Calculated properties

Q: What does optB86b-vdW+SOC give for an isolated sheet of Ag2 Br6 Mo1 (R$\bar{3}$) (1 ML)?
A: The vacuum work function is 5.97 eV.

Task: estimate the r2SCAN result for a film with its surfaces parallel to the (001) planes of Co1 Mo1 Ni2 (~8 Å slab cut parallel to {0001} of the hexagonal parent structure, with Ag occupying the outermost Co sites).
Answer: vacuum work function 4.78 eV